Computed values

RPBE//r2SCAN+rVV10 run on Si0.5Ge0.5(100)-(2×1), with one H on each dimer atom, etch step (*Ge)(*Si)GeH2 → the surface without it + GeH2(g) (GeH2 leaving; once the site has reacted with 1 H2), at the Ge that starts bonded to H at 1.53, H at 1.54, Si at 2.39 and Ge at 2.43 Å, whose 2.39 Å bond breaks, whose 2.43 Å bond breaks, 1.22 nm² cell (remark: r2SCAN+rVV10 missed its lab check on barriers; no saddle was found; one random arrangement of the alloy) finished: ΔE‡ = 2.94 eV
r2SCAN+rVV10 run on free-standing (111) slab of polar orthorhombic (Pca21) HfO2 with 5 cation layers, polarization along c, HCl adsorbed on both sides, 3 per side per 45 Å² surface cell (remark: not checked against measurements) finished: mean metal–OH distance for OH bonded to 3 metal atoms at the positive polar face = 2.31 angstrom, average net Bader charge of 3-fold cation-coordinated OH at the positive polar surface = -0.69 e
r2SCAN+rVV10 run on Ge(100)-(2×1) slab, one OH plus one H per dimer, every OH on the same row side, after Cl substitution of 3.1 OH per square nanometre, reaction OH(surface) + HCl(g) → Cl(surface) + H2O(g), 1.28 nm² slab cell (remark: this method missed its lab check on metals) finished: average ΔE of reaction over the coverage range from zero to the present coverage = -0.61 eV, mean reaction energy between 2.3 nm⁻² and this coverage = -0.61 eV
r2SCAN+rVV10 run on polar orthorhombic (Pca21) Hf0.5Zr0.5O2 with Ga on 12.5% of the cation sites and compensating vacancies on 3.12% of the O sites, clamped to the polar phase's (001) plane at -2% biaxial strain, in its own lowest orientation, one quasi-random Hf14Zr14Ga4O62 cell finished: effective CN of Ga = 5.1, mean Ga bond length = 1.962 angstrom, effective CN of Hf = 6.3, mean Hf bond length = 2.114 angstrom, effective CN of Zr = 6.4, mean Zr bond length = 2.131 angstrom
HSE06 on r2SCAN geometries run on amorphous In-Ga-Zn-O (In:Ga:Zn = 1:1:4), O atom (bonded to 1 In, 2 Ga and 1 Zn; 3.19 Å from the defect) at interstitial H (charge -1; as H on metal; nearest metals Zn at 1.9 Å, In at 1.9 Å, Zn at 2.2 Å, Zn at 2.5 Å and Zn at 3.2 Å) (remark: such values missed their lab check; a learned potential made the glass; usually not the lowest form at this charge; includes a lasting rearrangement of the glass) finished: ¹⁷O C_Q = 2.92 MHz
HISS run on missing aluminum atom near the interface of Al0.25Ga0.75N coherently grown on GaN(0001), d = 1.6 Å from interface 1 into Al0.25Ga0.75N, the Ga face (0001) of GaN against Al0.25Ga0.75N, 4-fold N coordination (remark: one site in one model; shallow levels aren't counted; the defect moves or rebonds away from this site; a broken-symmetry spin state) finished: energetically favoured charge state with EF at the top of the GaN valence band = 4 e, favored charge state under n-type-limit conditions, EF = EC of GaN = -3 e
ωB97M-V/C-PCM//B3LYP-D4 with no outer waters run on reaction [Cd(C2H7NO)(H2O)4]²⁺ + C2H7NO ⇌ [Cd(C2H7NO)2(H2O)2]²⁺ + 2 H2O in aqueous solution, ligand, in any protonation state: ethanolamine (remark: the same calculation in ωB97M-V/SMD missed its lab check) finished: log stability constant (log₁₀ K) at 25 °C = 7.0
RPBE//rev-vdW-DF2 run on elementary step H2O* → OH* + H* on CH2CHCHCH2-covered Mo(110) with 1.8 preadsorbed CH2CHCHCH2 per nm², slab cell with a surface area of 1.12 nm² (remark: the layer has a lower arrangement that the search missed; any barrier to entering the layer is left out) finished: saddle-point energy with respect to the gaseous reactant = 0.34 eV
DD-PBE0 on HSE06 geometries run on Hf1 O4 Si1 [I41/amd], H interstitial next to a Si antisite on the Hf site, charge 0, spin 1/2, about C1 symmetry, nucleus: Hf with 8 O at 2.07 to 2.27 Å, 6.97 Å from the atom with the most spin (remark: this charge is never the stable one; the isotropic part lacks core polarization) finished: ¹⁷⁷Hf Fermi contact hyperfine interaction = 1.92 MHz, dipolar ¹⁷⁷Hf hyperfine coupling constant T (A∥ = a_iso + 2T) = 0.12 MHz
r2SCAN+rVV10 with HSE06 band edges run on 2H-MoSe2 [P63/mmc], Ag on Mo's site (remark: a further charge may be stable) finished: max. stable charge state q = 1 e
DD-PBE0 on HSE06 geometries run on Al1 N1, N-site S next to Al-site Li, charge +1, spin 1, about Cs symmetry, nucleus: S with 3 Al at 2.22 to 2.25 Å and 1 Li at 2.27 Å, part of the defect, 3.03 Å from the atom with the most spin (remark: the sign means little, as η is near 1) finished: ³³S NQCC = -3.75 MHz
PBEsol ΔSCF on r2SCAN+rVV10 geometries run on W(110) (clean surface), surface W atom (bonded to 10 W, and to O of the adsorbate; 0.1 Å above the adsorbate-free surface's top heavy atom; one of 3 alike) beside intact adsorbed CF3COOH, at a coverage of 0.88/nm² (remark: its lab check passed, but had no case like this) finished: BE(W 4f7/2) relative to the Fermi edge with single-line experimental calibration = 31.41 eV, W 4f7/2 core-level shift with respect to the substrate line = 0.02 eV
r2SCAN+rVV10 run on an O vacancy near the interface of amorphous Al2O3 on monolayer MoS2, 4.4 Å into the amorphous Al2O3 from interface 1, at a site bonded to 3 Al, Fermi level at the VBM of monolayer MoS2, against O2 molecules (remark: one site in one model; includes a wider rearrangement of the stack; not converged with the cell's size; a lower structure may be missing; not checked against measurements) finished: E_form(q = +2) = 2.38 eV
PBEsol on rescaled r2SCAN geometries run on Ru2Al3 [I4/mmm], free-standing 1.09 nm thick (110) film, 5 atomic layers finished: Fermi-level DOS per atom = 0.460 states/(eV atom)
CCSD(T)//ωB97X-D3(BJ) run on gaseous GaMe2(NEtMe), name: (ethylmethylamido)dimethylgallium (remark: not checked against measurements; the ion is at best metastable) finished: adiabatic electron affinity (EA_a) = -0.17 eV, VDE of the anion = 0.63 eV
HSE06 run on β-Si3N4, Si-site C next to N-site C, most stable configuration of each charge state (remark: not checked against measurements) finished: V_rel (q = -1, EF = VBM) = -1.5 Å^3, relaxation volume in charge state -1 with the Fermi level at the conduction band minimum = -3.7 Å^3, gradient of formation energy against tensile biaxial strain, (001) plane, charge -1, p-type limit (EF at VBM) = -78 meV/%, rate of change of the formation energy with uniaxial-stress tensile strain along [100], q = -1, Fermi energy at the valence band edge, lowest value over orientations = -75 meV/%, upper limit over orientations of the formation energy vs. tensile strain slope, uniaxial stress along [100], charge -1, Fermi energy at the valence band edge = 45 meV/%
r2SCAN+rVV10//rev-vdW-DF2 run on Rh(100) slab with a SiCl adsorbate layer, slab cell with a surface area of 1.16 nm² (remark: at best metastable in rev-vdW-DF2; a forced packing, past saturation) finished: average formation energy per adsorbate at a coverage of 11.2 nm⁻², relative to gas-phase SiH4, HCl and H2 = -3.03 eV
HSE06 run on wurtzite GaN [P63mc], As on N's site next to Li on Ga's site, in its lowest form at each charge (remark: not checked against measurements) finished: V_rel (q = -2, EF = VBM) = 16.0 Å^3, relaxation volume in charge state -2 with the Fermi level at the conduction band minimum = 3.8 Å^3, gradient of formation energy against tensile biaxial strain, (001) plane, charge -2, p-type limit (EF at VBM) = -282 meV/%, strain sensitivity of the charged-state formation energy at the VBM, q = -2, uniaxial tensile stress along [100], signed per unit tensile strain = -96 meV/%
r2SCAN run on As1 Ga1 [F-43m], substitutional Ge on the As site at the Ga-core 90° Shockley partial, Burgers vector 1/6⟨112⟩, line along ⟨110⟩, glide plane (111), core structure: glide set, with the double-period reconstruction, one defect per 16.0 Å of line (remark: this method missed its lab check in Si; includes the potential of a charged line, which depends on the cell) finished: Eb to the dislocation (Eb > 0 attractive), EF at midgap, q_core = +1, q_bulk = -1 = 0.15 eV, segregation energy to the dislocation for charge state -1, sign chosen so that positive means attraction = 0.09 eV
rev-vdW-DF2 run on a bilayer of ZrSSe (Se-Zr-S from the bottom) on PtSe2 midway between AbC AcB and AbC BaC stacking, sites lettered from the bottom, anions in capitals, strained to a common lattice (remark: not checked against measurements) finished: potential step ΔV (upper minus lower vacuum) = 25.8 mV
ωB97M-V/SMD//B3LYP-D4 with no outer waters run on the aqueous conversion of [Ce(C3H2O4)3(H2O)2]³⁻ (distorted square antiprismatic, doublet, ligand bound by 6 carboxyl O) to [Ce(C3H2O4)3]³⁻ (octahedral, doublet, ligand bound by 6 carboxyl O), balanced by liquid water; ligand, in any protonation state: malonate (remark: not checked against measurements) finished: standard free energy change ΔG° at 25 °C = 2.5 kJ/mol
PBEsol on HSE06 geometries run on rutile SnO2 [P42/mnm], Sn-site In next to Sn-site In, charge +1, spin 3/2, about C1 symmetry, nucleus: Sn with 6 O at 2.01 to 2.17 Å, 3.79 Å from the atom with the most spin (remark: a lower, rearranged state exists; a state with opposed spins is lower; the ground state is unsure; not a gapped ground state in this method; the isotropic part lacks core polarization) finished: a_iso(¹¹⁹Sn) = 52.5 MHz, anisotropic ¹¹⁹Sn hyperfine coupling constant b (A∥ = a + 2b) = 1.16 MHz
r2SCAN run on an extra Cl atom in amorphous TiN, in one cell, at the highest saddle of the easiest endless path, with nearby atoms Ti 2.34, Ti 2.39, Ti 2.44, N 2.55, N 2.60, Ti 2.62, N 2.68, Ti 2.97 Å away, without zero-point energy (remark: not checked against measurements; one hop may have a higher saddle; an unconverged hop may be higher; for H in metallic glasses such barriers are mostly above the measured ones; a learned potential made the glass) finished: per-atom permeation barrier relative to gaseous Cl2 = 1.92 eV
optB88-vdW//rev-vdW-DF2 run on reaction Cu(hfac)(cod)* → Cu(cyclo[CCH2CH2CHCHCH2CH2CH])(hfac)* + H* on Al-terminated θ-CuAl2(001) precovered with 13.7 H per nm², 1.83 nm² cell, cod: 1,5-cyclooctadiene, hfac: hexafluoroacetylacetonate (remark: the same calculation in rev-vdW-DF2 missed its lab check on clean surfaces' barriers; the barrier may be too high, as the path starts above the reactants' lowest state; the surface itself rearranges; the layer rearranges into a higher form than its reference, and a lower one may exist; may include a further rebuilding of the surface; a lower path, on which other bonds change too, may exist; any barrier to entering the layer is left out) finished: saddle-point energy with respect to the gaseous reactant = -0.74 eV